Compound	Symmetry	System	Theory	Result
In7GaSe8	-	neutral Ga-on-Se antisite (site 3 of 4) in a sheet, 32-atom cell	r2SCAN	height between the outermost atoms 5.513 Å; mean outward shift of the defect site's first shell of neighbours 0.182 Å; largest shift of a host atom 0.243 Å
H$_3$CdSI$_3$	P1	2D form, 4 layers	HSE06+D3	height between the outermost atoms 20.36 Å; mean spacing of the layers 5.596 Å
SnTeS$_4$	-	neutral antisite tellurium on the sulfur sublattice (Te$_{\mathrm{S}}$) (next to 1 Sn and 2 Te) in a sheet, 36-atom cell	r2SCAN	height between the outermost atoms 3.537 Å; mean outward shift of the defect site's first shell of neighbours 0.007 Å; largest shift of a host atom 0.099 Å
Ta$_2$W$_2$MoS$_{10}$	-	neutral tantalum vacancy defect (Vac$_{\mathrm{Ta}}$) (site 1 of 2) in a sheet, 30-atom cell	r2SCAN	height between the outermost atoms 3.127 Å; mean outward shift of the defect site's first shell of neighbours 0.071 Å; largest shift of a host atom 0.155 Å
Sn$_2$PtS$_6$	-	neutral antisite tin on the sulfur sublattice (Sn$_{\mathrm{S}}$) (next to 3 Sn) in a sheet, 27-atom cell	HSE06	height between the outermost atoms 3.844 Å; mean outward shift of the defect site's first shell of neighbours 0.011 Å; largest shift of a host atom 0.318 Å
TaSnSSe$_3$	-	bismuth incorporated on the selenium sublattice (Bi$_{\mathrm{Se}}$) (next to 1 Sn and 2 Ta) in a sheet, 8.33% Bi	r2SCAN	height between the outermost atoms 3.748 Å; mean distance from the doped site to its 3 nearest neighbours 2.916 Å; change in area per atom 2.340 %
AcPtI	-	neutral I-on-Pt antisite in a sheet, 24-atom cell	r2SCAN	height between the outermost atoms 8.868 Å; mean outward shift of the defect site's first shell of neighbours 0.273 Å; largest shift of a host atom 0.304 Å
Nb3Br8	-	neutral Br vacancy (site 3 of 4) in a sheet, 33-atom cell	r2SCAN	height between the outermost atoms 3.913 Å; mean outward shift of the defect site's first shell of neighbours 0.171 Å; largest shift of a host atom 0.185 Å